compound & system & functional & remark & result \\
\hline
the asymmetric 60° grain boundary (1 2 0)/(-1 5 0) in C54 TiSi2 & with a the shortest axis and c the longest & r2SCAN & - & r_max of the interstitial voids (to the nearest nucleus) 1.96 Å \\
beta-Sn twin boundary with twin plane (311) & - & r2SCAN & r2SCAN puts another bulk phase lower; may depend on the cell's size; the boundary is a wide layer & r_max of interstitial sites (site centre to nearest nucleus) 2.61 Å \\
Σ27 (115)[1-10] symmetric tilt grain boundary in fcc Cu & - & r2SCAN & may depend on the cell's size & r_max of interstitial sites (site centre to nearest nucleus) 1.90 Å \\
(311) twin boundary in MoSi2 with the C11b structure & - & r2SCAN & - & r_max of interstitial sites (site centre to nearest nucleus) 2.14 Å \\
Σ7 (321)[-111] symmetric tilt grain boundary in fcc Rh & - & r2SCAN & - & r_max of interstitial sites (site centre to nearest nucleus) 2.13 Å \\
symmetric [1-210] tilt GB on the (20-23) plane in hcp Hf & - & r2SCAN & - & r_max of interstitial sites (site centre to nearest nucleus) 2.26 Å \\
Σ27 (115)[1-10] symmetric tilt grain boundary in bcc Mo & - & r2SCAN & - & r_max of interstitial sites (site centre to nearest nucleus) 2.25 Å \\
the Σ5 (310)[001] symmetric tilt grain boundary in rock-salt TaC & - & r2SCAN & - & r_max of interstitial sites (site centre to nearest nucleus) 2.82 Å \\
asymmetric 14.6° tilt grain boundary about [0001], (5 -9 4 0)/(1 -3 2 0) in hcp Ru & - & r2SCAN & - & r_max of the interstitial voids (to the nearest nucleus) 2.04 Å \\
the Σ5 (790)/(11 -3 0)[001] asymmetric tilt grain boundary in bcc Ta & - & r2SCAN & - & r_max of interstitial sites (site centre to nearest nucleus) 2.31 Å \\
monoclinic HfO2 with a (210) twin boundary & - & r2SCAN & a lower structure may exist & r_max of interstitial sites (site centre to nearest nucleus) 2.10 Å \\
the Σ9 (221)[1-10] symmetric tilt grain boundary in diamond-cubic C & - & r2SCAN & - & r_max of interstitial sites (site centre to nearest nucleus) 1.73 Å \\
Σ = 3 (11-1)/(-1-15)[1-10] asymmetrical tilt boundary in CsCl-type RuAl & - & r2SCAN & - & r_max of interstitial sites (site centre to nearest nucleus) 2.06 Å \\
Σ = 19 (331)[1-10] symmetrical tilt boundary in CsCl-type IrAl & - & r2SCAN & - & r_max of interstitial sites (site centre to nearest nucleus) 2.27 Å \\
the Σ21 (541)[-111] symmetric tilt grain boundary in bcc W & - & r2SCAN & - & r_max of interstitial sites (site centre to nearest nucleus) 2.04 Å \\
Σ35 (513)[11-2] symmetric tilt grain boundary in fcc Ir & - & r2SCAN & - & r_max of interstitial sites (site centre to nearest nucleus) 2.08 Å \\
β-Ga2O3 twin boundary with twin plane (112) & - & r2SCAN & - & r_max of interstitial sites (site centre to nearest nucleus) 2.30 Å \\
Σ93 (825)[11-2] symmetric tilt grain boundary in fcc Al & - & r2SCAN & - & r_max of interstitial sites (site centre to nearest nucleus) 2.28 Å \\
Σ27 (552)[1-10] symmetric tilt grain boundary in bcc Nb & - & r2SCAN & - & r_max of interstitial sites (site centre to nearest nucleus) 2.19 Å \\
Σ3 (110) twist grain boundary in fluorite NiSi2 & - & r2SCAN & - & r_max of interstitial sites (site centre to nearest nucleus) 2.34 Å \\
Σ3 (111)[1-10] symmetric tilt grain boundary in rock-salt TiN & - & r2SCAN & - & r_max of interstitial sites (site centre to nearest nucleus) 1.84 Å \\
the Σ33 (441)[1-10] symmetric tilt grain boundary in fcc Ag & - & r2SCAN & a lower structure may exist; may depend on the cell's size & r_max of interstitial sites (site centre to nearest nucleus) 2.33 Å \\
Sc-rich antiphase boundary on (1 0 1) with displacement vector 1/2[1 -1 0] in L12 Al3Sc & - & r2SCAN & - & r_max of the interstitial voids (to the nearest nucleus) 2.06 Å \\
Σ7 (111) twist grain boundary in rock-salt MgO & - & r2SCAN & - & r_max of interstitial sites (site centre to nearest nucleus) 1.88 Å \\
Σ5 (310)[001] symmetric tilt grain boundary in rutile TiO2 & - & r2SCAN & may depend on the cell's size & r_max of interstitial sites (site centre to nearest nucleus) 2.10 Å \\
the (11-24) twin boundary in WC-type MoP & - & r2SCAN & - & r_max of interstitial sites (site centre to nearest nucleus) 2.12 Å \\